DFT results

compound  space group  system  method  result
tetragonal CrNi2PtN  P4/mmm  -  r2SCAN  cell volume per atom 11.3 Å3/atom
tetragonal Ti2VSi2  P4/mbm  under uniaxial strain of -0.5% in the [110] direction  MACE-MPA-0 (machine-learned potential)  frequency of the lowest Γ-point optical mode (negative values denote imaginary frequencies) 120.3 cm-1